First-principles data

A neutral N self-interstitial (N_i) in Ca2HfTaN4 [P2/m] (32-atom cell, from the pure elements) was studied in r2SCAN+D3(BJ), where its defect formation energy equals 2.67 eV.
TaPt8 (110) [I4/mmm] (17.7 Å film) was studied in PBEsol, where its surface energy equals 2.06 J/m2.